{"formula": "zircon-type ZrSiO4", "case": "Cd atom occupying a Si lattice site (CdSi)", "xc": "r2SCAN", "net atomic charge of Cd from Bader analysis, defect charge state +2 [e]": 1.27, "net atomic charge of Cd from Bader analysis, defect charge state +1 [e]": 1.27, "net atomic charge of Cd from Bader analysis, defect charge state -1 [e]": 1.40, "net atomic charge of Cd from Bader analysis, defect charge state -2 [e]": 1.28}